Calculated properties

crystal; symmetry; case; theory; remark; surface energy per unit area [J m⁻²]
Sc2RuBi; P4/mmm; (110) face, film thickness 6.9 Å; GGA-PBEsol; -; 1.30
BeCd2SeTe2; Imm2; (010) face, film thickness 8.5 Å; r²SCAN; -; 0.31
Au2AgInSb; P3m1; (11-20) face, film thickness 8.6 Å; r²SCAN; -; 0.54
CaMgSb; I4/mmm; (100) face, film thickness 4.4 Å; MS-PBEl; doubtful: it includes the strain energy of another functional's geometry; 0.69